formula	space group	theory	volume [Å³ per atom]
Ga5As2Sb3	#160	MACE-MPA-0 (machine-learned potential)	27.4
Sc3SnO	#221	r2SCAN	17.4
CuPdAs	P4/nmm	HSE06	14.9
CdHg2ZnTe4	#8	PBEsol	32.6